First-principles data

Li2PtH6 in Fm-3m
functional: r²SCAN
density: 4.77 g/cc
decomposition energy ΔEd (compound minus competing phases): -44 meV atom⁻¹
cohesive energy (E_coh): 2.96 eV atom⁻¹

Zn3FeSe4 in P-4m2
functional: r²SCAN
density: 5.19 g/cc
decomposition energy ΔEd (compound minus competing phases): 33 meV atom⁻¹
cohesive energy (E_coh): 3.11 eV atom⁻¹

B2Se2S in Cmcm
functional: vdW-DF3-opt2
density: 3.55 g/cc
decomposition energy ΔEd (compound minus competing phases): 159 meV atom⁻¹

Mn2FeMoO6 in R3
functional: r²SCAN
density: 5.51 g/cc
decomposition energy ΔEd (compound minus competing phases): 81 meV atom⁻¹
cohesive energy (E_coh): 5.30 eV atom⁻¹
DOS at the Fermi level: 0.32 per eV per atom